With LDA, we obtain for the (1 1 0) PtAl surface (space group P4/mmm, #123) (4.5 Å thin film) an electronic density of states near the Fermi level (within about 0.2 eV) of 0.390 states/eV per atom.

Calculations on the (11-20) Ti2CoCuSb2 surface (space group R3m, #160) (6.3 Å thin film) with r²SCAN (remark: doubtful: it includes the strain energy of another functional's geometry) yield an E_surf of 1.12 J m-2.

With PBEsol+D3, we obtain for a sheet of H4CdZnO4 (space group P2/m) (2 layers) an electron affinity (EA) of 1.78 eV.

Calculations on the (1 1 0) Cd3SeS2 surface (space group Cmc21, #36) (18.8 Å thin film) with LDA yield an IP of 5.99 eV.